Calculated properties

Crystal	Symmetry	Functional	Absorption of a small sphere in water (400 to 700 nm) [μm²/μm³]	Absorption of a small sphere in water (700 to 1350 nm) [μm²/μm³]
Pd3Pt2Au intermetallic	P4/mmm, no. 123	r2SCAN meta-GGA	15	2.7